crystal; case; functional; remark; O K-edge onset (σ = 0.25 Mb, 1 eV broadening, calibrated to expt. ZnO peak, avg. of 34 sites) [eV]; lower end of the range of oxygen K-edge onsets across 34 sites (defined at 0.25 Mb, 1 eV spectral broadening, energy axis calibrated with the measured ZnO peak) [eV]; O K-edge onset (σ = 0.25 Mb, 1 eV broadening, calibrated to expt. ZnO peak, max. of 34 sites) [eV]; O K-edge onset std. dev. (1σ, 34 sites) [eV]; mean E_onset at the O K edge (4 sites bonded to 2 In + 1 Ga, threshold 0.25 Mb, broadening 1 eV, calibrated to expt. ZnO peak) [eV]; mean E_onset at the O K edge (3 sites bonded to 2 In + 2 Zn, threshold 0.25 Mb, broadening 1 eV, calibrated to expt. ZnO peak) [eV]
a-InGaZnO₄ model prepared by cooling at 270 K/ps; O atom (of those within 4 Å) whose 1s level changes most at an O vacancy (charge +2); LAK with a full core hole on r2SCAN geometries; "such values missed their lab check; a learned potential made the glass; some sites aren't minima in HSE06; some sites include a lasting rearrangement of the glass"; 531.80; 530.06; 532.66; 0.69; 531.20; 531.73